crystal	symmetry	case	method	remark	defect formation enthalpy ΔHf [eV]
HfZrWMo3	R3m, No. 160	neutral Mo monovacancy (VMo), 24-atom cell, from the pure elements	GGA-PBEsol	-	3.64
Ga3AlP3As	P3m1, No. 156	neutral Al monovacancy (VAl), 32-atom cell, from the pure elements	MACE-MPA-0 (machine-learned potential)	-	3.78
WMoN2	P3m1, No. 156	neutral Mo monovacancy (VMo) (site 2 of 2), 32-atom cell, from the pure elements	PET-OMAD-S (machine-learned potential)	-	-0.20
HfSnSi2O8	Cmm2	neutral O vacancy (site 3 of 4), 24-atom cell, from the pure elements	MACE-MPA-0 (machine-learned potential)	-	4.87
β-vanadium pentoxide	P2_1/m, No. 11	neutral interstitial O (O(i)), 28-atom cell, O-rich	PBE+D3(BJ)	-	0.98
GeSi5N8	Pm, No. 6	neutral Ge-on-Si antisite defect (GeSi) (site 4 of 5), 28-atom cell, from the pure elements	GGA-PBE	doubtful: it includes the strain energy of another functional's geometry	2.60
PdTaNbS6	Cm, No. 8	neutral interstitial Ta (Ta(i)), 27-atom cell, from the pure elements	GGA-PBE	doubtful: it includes the strain energy of another functional's geometry	-0.36
sanmartinite (zinc tungstate)	-	neutral interstitial W (W(i)), 24-atom cell, from the pure elements	GGA-PBEsol	-	3.57